Simulation summary

[LAK with a full core hole on r2SCAN geometries] low-density a-InGaZnO4 (ρ = 5.53 g/cm³), O atom (neighbours Ga at 1.84 Å (which has 4 O), Ga at 1.86 Å (4 O), Zn at 2.22 Å (5 O)), quenched sample no. 1, free of defects, convolved with a 1 eV broadening function, energies calibrated on the observed peak of ZnO (remark: not checked against measurements; a learned potential made the glass): O K-edge XAS peak cross-section (1st of 3 peaks) = 1.23 Mb, maximum cross-section σ_max of O K-edge absorption peak 2 of 3 = 0.58 Mb, O K-edge absorption cross section at the 3rd of 3 peaks = 0.36 Mb